{"formula": "In3AlO6", "sg": "R3", "xc": "GGA-PBEsol", "enthalpy of formation [eV atom⁻¹]": -1.99}
{"formula": "TaWN2", "sg": "Imm2", "case": "(100) surface, 4.3 Å film", "xc": "PET-OMat-S (machine-learned potential)", "surface energy σ [J/m²]": 2.28}